Q³ α-cristobalite SiO₂(101) surface (4.9 SiOH nm⁻²), band of the O-H stretch of weakly hydrogen-bonded OH bonded to Si (one mode per cell) at the reacting site before the step O-HfBr3* + H2S → O-HfBr2(SH)* + HBr (earlier: HfBr4 binds at O-H and loses Br as HBr), cell covering 1.6 square nanometres by rev-vdW-DF2 (remark: such values missed their lab check in r2SCAN+rVV10) → harmonic frequency 3478 cm^-1
zincblende AlN with 8.33% of the anion sites occupied by P, no applied stress or strain, modeled with an Al₄₈P₄N₄₄ cell by DFT-r2SCAN (remark: not checked against measurements) → E − E_wz 45.3 meV per formula unit
baddeleyite (zirconium oxide), silicon incorporated on the zirconium sublattice next to silicon incorporated on the zirconium sublattice, lowest-energy configuration for each charge state by DD-r²SCAN (remark: the supercell may bias an open shell's anisotropy; not checked against measurements) → lowest principal value of the defect elastic dipole, q = +1, Fermi energy at the valence-band maximum (expansion positive) -26.8 eV, intermediate principal double-force moment of the defect (elastic dipole, positive = expansive), charge +1, Fermi level at the top of the valence band -8.6 eV, highest elastic dipole principal value for the defect with charge +1, Fermi level at the top of the valence band (expansion positive) 0.8 eV
α-aluminium oxide, nitrogen incorporated on the oxygen sublattice next to an oxygen-site vacancy, total spin moment of 1 μB in the +2 charge state and 0 μB in the +1 charge state, with a metastable structure in the +1 charge state by HISS + one-dimensional multiphonon theory with HSE06 coupling (remark: depends on where the coupling is taken; such values missed their lab check badly, and real capture can be far faster) → direct NMP hole capture cross section, 300 K, charge state +1 4e-19 cm²
reaction Ru(Me-amd)2(CO)2* → Ru(Me-amd)2(CO)* + CO* on Al-terminated RuAl(100) precovered with 1.9 Me-amd per nm², 1.61 nm² cell, Me-amd: N,N'-dimethylacetamidinate by harmonic transition-state theory on RPBE//rev-vdW-DF2 (remark: DFT didn't follow the whole path; may be too fast, as any rise to the separated fragments isn't counted; the reactant is unbound in this method, so this means little) → log10 k_fwd (s⁻¹) at 200 °C 1.2, log10 k_fwd (s⁻¹) at 300 °C 3.3, log10 k_fwd (s⁻¹) at 400 °C 4.8
Cl adatom on the ferromagnetic Ni(111) surface, Cl areal density 2.1 nm⁻², minimum-energy site by rev-vdW-DF2 → Δr_max (host atoms) 0.07 Å, host strain energy E_strain 0.07 eV
Ni at the Σ3 (112)[1-10] symmetric tilt grain boundary in fcc Al, interstitial, 5.12 solute atoms per nm² by DFT-r2SCAN → d_min(Ni-Al) 2.38 Å, minimum Ni-Ni distance 2.82 Å, extra boundary-normal displacement of the grains compared with the clean boundary (positive = expansion) 0.25 Å
Si–O bond scission of Si(CH₃)₂–O by aqueous HF₂⁻ in cyclic Si(CH₃)₂O(SiH₂O)₂ (cluster model for a low-dielectric-constant organosilicate), associative pathway, 3 additional explicit waters, etchant concentration 1 mol/L by ωB97M-V/C-PCM//B3LYP-D4 (remark: this method missed its lab check; the change with temperature is unreliable) → log10 of the pseudo-first-order Eyring rate constant per bond in s⁻¹ at 80 °C and 1 mol/L etchant -2.5
monoclinic hafnium dioxide, carbon incorporated on the hafnium sublattice, charge q = 0, off-site relaxation of C, quasi-interstitial beside the vacant site by HSE06 (partly with r²SCAN force constants) + T-matrix (remark: not checked against measurements; the host's anharmonic force constants fit less well than usual) → first (lowest) phonon-scattering resonance frequency, from phase shifts, whether sharp or broad 4.4 THz
the reaction AlCpCl2* → AlCpCl* + Cl* on Al/Cu-terminated θ-CuAl2(101) by RPBE//rev-vdW-DF2 → reaction barrier measured from the adsorbed reactant 0.01 eV, saddle-point energy with respect to the gaseous reactant -0.41 eV
AlN (aluminum nitride), gallium incorporated on the aluminum sublattice next to silicon incorporated on the aluminum sublattice, lowest-energy configuration for each charge state by DD-r²SCAN (remark: not checked against measurements) → relaxation volume for q = +1, E_F at the VBM -1.5 Å3, V_rel (q = +1, E_F = CBM) 5.5 Å3, strain derivative of the defect formation energy, dE_f/dε, for biaxial tension in the (001) plane, q = +1, E_F at the VBM 153 meV/%, rate of change of the formation energy with uniaxial-stress tensile strain along [100], q = +1, Fermi energy at the valence band edge, lowest value over orientations 53 meV/%, formation energy change per unit tensile strain under [100] uniaxial stress, highest value over orientations, q = +1, E_F at the valence band maximum 55 meV/%
formation of Ga(C₂H₄)(C₂H₅)₂ and HBr from Ga(C₂H₅)₃ and a free Br atom via gas-phase abstraction by ωB97X-D3(BJ) → internuclear separation of the reacting C–H bond in the first reactant 1.10 Å, C-H Mayer BO (reacting bond, reactant 1) 0.97, Ga Hirshfeld charge (first reactant) 0.50 e, Hirshfeld charge q(C) at the first reactant's reaction site -0.13 e
O*-assisted transformation of adsorbed Pt(acac) into Pt(CH₃C(O)CHC(CH₂)O)* on Pt(111), with OH* as co-product, acac: acetylacetonate by RPBE//rev-vdW-DF2 (remark: the barrier may be too low, as DFT didn't follow the whole path) → activation energy E_a (reference: reactants adsorbed separately) 1.73 eV
calcium and hafnium co-doped AlN, hexagonal BN-like polymorph with planarity enforced, 16.7% and 16.7% of cation sites respectively, on a wurtzite-phase (0001) template at -2% epitaxial strain, single quasirandom Al₃₂Ca₈Hf₈N₄₈ supercell by r²SCAN+rVV10 → average AIM (Bader) charge of Al 2.50 e, average AIM (Bader) charge of Ca 1.38 e, average AIM (Bader) charge of Hf 2.32 e, average AIM (Bader) charge of N -2.28 e
diamond(111), with one H on each top C atom, after replacing 13.7 H per nm² by Cl, simulation cell with a 0.88 nm² cross-section parallel to the surface by r²SCAN+rVV10 (remark: this coverage is unstable against its neighbours, or a lower structure was missed) → n_bb,broken per simulation cell 0
a single Cr adatom at a B step (with a triangular microfacet) of Pd(111) by RPBE (remark: the same calculation in r2SCAN+rVV10 missed its lab check on barriers; the adatom is metastable, as it's lower once it enters or rearranges the surface; the slab's magnetism may be an artefact) → upper-terrace surface diffusion activation energy, hop mechanism 0.060 eV, migration barrier along the step bottom, by hopping 0.349 eV, E_hop for descent over the step (from the upper edge) 0.587 eV, additional step-edge barrier for hopping down, taken as descent saddle energy minus terrace saddle energy 0.548 eV, exchange barrier for interlayer transport down the step, measured from the upper-edge site 0.139 eV, ES barrier for descent by exchange, E_saddle(step) − E_saddle(terrace) 0.100 eV
(0001) surface of β-Si₃N₄ covered with NH₂ (6.0 nm⁻²) and NH (6.0 nm⁻²), reaction N-H* + As(NMe2)3 → N-As(NMe2)2* + HNMe2 (first ligand exchange), calculated in a cell of 1.50 square nanometers by transition-state theory on HSE06-D3(BJ)//r²SCAN+rVV10 with a ωB97M-V cluster correction (remark: r2SCAN+rVV10 missed its lab check on barriers) → decadic logarithm of the unimolecular rate constant (s⁻¹) for reaction of the adsorbed complex at 100 °C -6.8, decadic logarithm of the unimolecular rate constant (s⁻¹) for reaction of the adsorbed complex at 200 °C -2.7, decadic logarithm of the unimolecular rate constant (s⁻¹) for reaction of the adsorbed complex at 300 °C -0.1, decadic logarithm of the unimolecular rate constant (s⁻¹) for reaction of the adsorbed complex at 400 °C 1.8
reactant complex of the gas-phase reaction Mo(N(CH3)2)4 + C6H5OH → Mo(OC6H5)(N(CH3)2)3 + HN(CH3)2, singlet; second reactant: a molecular model of a phenolic hydroxyl; surface modeled: an oxidised carbon mask, or a resist by ωB97X-D3(BJ) → H-N internuclear distance for the bond formed in going from reactants to products 1.83 Å, hydrogen-nitrogen bond order from Mayer analysis for the bond that the reaction forms 0.07
InP (indium(III) phosphide), iron incorporated on the indium sublattice, charge -1, spin 2, about D2d symmetry, nucleus: P with 4 In at 2.56 to 2.57 Å, 6.42 Å from the atom with the most spin, mean of 4 alike by PBEsol on HSE06 geometries (remark: a mean over unlike nuclei or directions; another electronic state than HSE06's) → Voronoi spin population of the atom 0.010 electrons
substitutional S on the O site near the interface of amorphous Al₂O₃ on monolayer MoS₂, 3-coordinated site (all Al) in amorphous Al₂O₃, 6.6 Å away from interface 1 by r²SCAN+rVV10 (remark: one site in one model; includes a wider rearrangement of the stack; the same calculation in HSE06 missed its lab check) → ε(+2/0) − E_VBM (monolayer MoS₂) 0.43 eV
cluster of 3 tungsten atoms on the molybdenum (110) surface with half a monolayer of oxygen ordered (2×1) in threefold hollow sites, energetically lowest form found, including reactive binding to the surface by DFT-PBEsol (remark: the same calculation in r2SCAN+rVV10 missed its lab check; it reacts with the surface, and a lower structure may well be missing) → island binding energy per atom with respect to well-separated adatoms (> 0 if bound) 1.23 eV, energy per atom relative to the bulk metal 1.24 eV, E_b = (E_slab + n E_atom − E_cluster/slab)/n 7.90 eV
gas-phase ligand exchange between Al(CH₃)₂Cl and TiCl₄ to form Al(CH₃)Cl₂ and Ti(CH₃)Cl₃ by PBE0-D3(BJ)//ωB97X-D3(BJ) (remark: not checked against measurements; the saddle lies below the separated products; part of the path wasn't followed, so the barrier may be higher) → enthalpy of the singlet transition state relative to the separated reactants at 298 K -2.5 kJ mol⁻¹
Al₃Li (Pm3̄m, No. 221), reconfigured defect derived from N substituting for Al by PBEsol + defect scattering theory (remark: not checked against measurements; a host atom left its site as it relaxed; another form has nearly the same energy) → residual resistivity increase per at.% of defects, dilute limit 12.0 μΩ cm per at.%
4H-silicon carbide, titanium incorporated on the carbon sublattice, 4H, Ti on the C(h) site, off-center (interstitial–vacancy-like), q = +1, 1 unpaired electron, 1×10²⁰ cm⁻³, no free-carrier scattering, direction-averaged by HSE06 (partly with r²SCAN force constants) + T-matrix and Boltzmann transport (remark: the same calculation in r2SCAN missed its lab check on dopants that give free carriers; the defect's scattering is probably a little low; leaves out scattering by the defect's spin or reorientation; from a small supercell, whose images affect the defect strongly) → suppression of the phonon thermal conductivity at room temperature 64 %, 300 K thermal resistivity rise due to defects 3.7 m K/kW
GaP (gallium(III) phosphide), tellurium incorporated on the phosphorus sublattice next to a phosphorus-site vacancy, charge +1, spin 1/2, about C1 symmetry, nucleus: P with 4 Ga at 2.35 to 2.36 Å, 5.91 Å from the atom with the most spin by DFT-HSE06 (remark: this charge is never the stable one) → Voronoi spin population of the atom 0.032 electrons, spin-up minus spin-down s occupation in the atom's PAW sphere 0.005 electrons, spin-up minus spin-down p occupation in the atom's PAW sphere 0.015 electrons, atomic d spin population ρ_d (PAW sphere) 0.001 electrons
cubic Y2O3 (Ia-3), Al on Y's site next to interstitial O, charge 0, C1 symmetry, atom: the defect's O, with 1 O, 1 Al and 2 Y as neighbours by DFT-r2SCAN → ω_E (stiffest axis, all other atoms clamped) 637 cm^-1, middle principal Einstein frequency of the atom with the rest of the lattice held fixed 431 cm^-1, lowest vibrational wavenumber from the single-atom partial Hessian (all other atoms frozen) 246 cm^-1
In-Zn-O in the amorphous phase (In:Zn at. ratio 2:1), In atom (neighbours O at 2.14, 2.14, 2.21, 2.23, 2.26 and 2.29 Å; nearest metal Zn at 3.02 Å; 4.92 Å from the defect) at an O vacancy with one H 3.3 Å away (charge 0; as H on metal; the missing O was bonded to 1 In and 2 Zn; the metals nearest to the vacant site are In at 2.0 Å, In at 2.0 Å, In at 2.6 Å, In at 2.7 Å and In at 3.8 Å) by HSE06 on r²SCAN geometries (remark: a learned potential made the glass; it may ionize in a larger cell; this form is never the stable one in HSE06) → s-like net spin within the atom's PAW radius 0.003 electrons, on-site p spin magnetisation within the PAW radius 0.002 electrons, n_d↑ − n_d↓ in the atom's PAW sphere 0.001 electrons
cleavage of adsorbed RuCl₂(CO)₃ to adsorbed RuCl(CO)₃ plus adsorbed Cl on Ru/Si-terminated CsCl-type RuSi(110) precovered to 16.5 Ru per nm², 0.97 nm² of surface per periodic cell by rev-vdW-DF2 (remark: this method missed its lab check on clean surfaces' barriers; the program warned about an electronic state; no saddle, as the path falls straight to the products; further bonds break past the saddle; the top lies below the separated reactants or products) → highest energy on the proposed pathway, relative to the vapour-phase reactant -6.09 eV
layered hexagonal (held flat) GaN with Be on 4.17% of the cation sites and Hf on 4.17% of the cation sites, stress-free, one quasi-random Ga44Be2Hf2N48 cell by DFT-r2SCAN (remark: not checked against measurements) → E − E_wz 436.1 meV per formula unit
Ru(0001) covered by a quarter monolayer of hcp-hollow O in a (2×2) structure, band of the umbrella of CH3 bonded to N (mixed with the antisymmetric deformation of CH3 bonded to N; 8 modes per cell) at the reacting site after the step Ti(NMe2)4 → Ti(NMe2)3* + NMe2*, cell covering 1.0 square nanometres by r²SCAN+rVV10 (remark: not checked against measurements; the product may have lower forms) → IR intensity per cell with the field normal to the surface 1.1 km/mol
F* on Cu(100), least strongly bound atom of the F adlayer (10.2 nm⁻², 6 per cell), lowest-energy site, other adatoms remaining on the surface by rev-vdW-DF2 → vertical offset of F above the highest atoms of the clean substrate 1.28 Å, d_min(F–Cu) 2.05 Å, distance from F to its nearest F neighbor in the adlayer 2.86 Å, Bader charge of the fluorine atom -0.66 e
GaN (gallium(III) nitride), manganese incorporated on the gallium sublattice next to phosphorus incorporated on the nitrogen sublattice, charge 0, spin 2, about C3v symmetry, nucleus: Mn with 3 N at 1.99 Å and 1 P at 2.24 Å, part of the defect and with the most spin by PBEsol on HSE06 geometries (remark: transition-metal guests' couplings missed their lab check; the orbital term is left out, and may be large) → isotropic ⁵⁵Mn HFC a_iso -76.8 MHz, uniaxial hyperfine parameter b of manganese-55 (defined by A∥ = a + 2b) -26.3 MHz